DFT results

According to LDA, β1-trinickel silicide has a mean density of states in a window of roughly ±0.2 eV centred on EF of 0.522 states/eV per atom and an average vF of 1.542 10⁵ m/s.